{"compound": "ordered Rb0.5Li0.5TaO3", "space_group": "Pmm2", "method": "DFT (PBEsol)", "a [Å]": 3.991, "b [Å]": 7.964, "c [Å]": 4.016, "ρ_calc [g cm⁻³]": 7.161, "mean nearest-neighbor separation [Å]": 2.032, "shortest Li–X distance (X in the first shell) [Å]": 2.002}
{"compound": "CrTaTe4", "space_group": "P2/m", "system": "(010)-layered antiferromagnetic order", "method": "vdW-DF-cx", "remark": "doubtful: it includes the strain energy of another functional's geometry", "energy referenced to the state obtained from a ferromagnetic (FM) initial guess [meV per Cr atom]": -30.02}